Computed values

| Compound | Symmetry | Theory | Result |
|---|---|---|---|
| CsAgAu₂Se₂ | C2/m | PBEsol | hole effective mass mh* harmonically averaged over directions 0.414 mₑ; G_VRH 6.85 GPa; Hill Young's modulus EH 17.36 GPa; Poisson's ratio (Hill) 0.267; aggregate compressional wave velocity VP 1.733 km s⁻¹ |
| Mg₂CdZn₂Se₅ | R3m | PBEsol | hole effective mass mh* harmonically averaged over directions 0.357 mₑ; G_VRH 18.63 GPa; Hill Young's modulus EH 50.13 GPa; second-order elastic constant C11 83.74 GPa; second-order elastic constant C12 40.23 GPa |